Simulation summary

According to LAK on r²SCAN geometries, an O atom (bonded to 1 In, 1 Ga and 1 Zn at 1.87 to 2.11 Å) in amorphous InGaZnO4 of low density (5.53 g/cm³) (defect-free, quenched sample 4) (remark: such values missed their lab check; a learned potential made the glass) has a nuclear quadrupole coupling constant C_Q of ¹⁷O of 4.73 MHz.